formula; space group; method; remark; highest optical phonon frequency at Γ [1/cm]
tetragonal BaInP; #129; PBEsol; without LO-TO splitting; 307
monoclinic Ga4AlAsSb4; #8; PET-OMat-S+D3(BJ) (machine-learned potential); without LO-TO splitting; 343
tetragonal MgMn2Rh3; #123; PBEsol; without LO-TO splitting; 306
Nb2Co2GaSb; I-42d; SevenNet-l3i5+D3(BJ) (machine-learned potential); without LO-TO splitting; 260